DFT results

Al$_{4}$Te$_{2}$SeS [No. 156] (ε_[1$\bar{1}$00] = +1%, uniaxial) was studied in GLLB-SC, where its effective mass of electrons equals 0.44 m0.
Within rSCAN, a sheet of GeSSe (remark: doubtful) is found to have an EA of 5.9 eV.
Within PBE0@PBE, GeSiO$_{4}$ [No. 150] is found to have a calculated energy gap of 6.6 eV.
Ni$_{3}$CoSi$_{8}$ [No. 221] (-1.5% biaxial strain parallel to (001)) was studied in PBEsol, where its calculated density equals 5.035 g cm⁻³, its average distance from each atom to its closest neighbor equals 2.298 Å, its shortest Ni nearest-neighbour distance equals 2.313 Å, its d$_{max}$ from Ni to its first coordination shell equals 2.316 Å and its ε$_{zz}$ (z normal to the (001) plane) equals 1.712 %.
Within rigid-ion Morse (force field), ZnMg$_{3}$O$_{4}$ [No. 221] (ε_[111] = -1.2%, uniaxial) is found to have an energy relative to the unstrained structure of 1.143 meV atom⁻¹ and a stress along the uniaxial loading direction (positive for tension) of -3.219 GPa.
Within r2SCAN, FeRuBi$_{2}$O$_{6}$ [No. 146] (ε_[0001] = +0.8%, uniaxial) is found to have a total magnetic moment per atom of 0.6 μB per atom.
Within PBE, RhIrO4 [Cmmm] is found to have a density of states within about 0.2 eV of the Fermi energy of 0.547 states/eV per atom.
Within HSE06@PBE, a sheet of Al$_{6}$Se$_{5}$S is found to have an EA of 3.6 eV.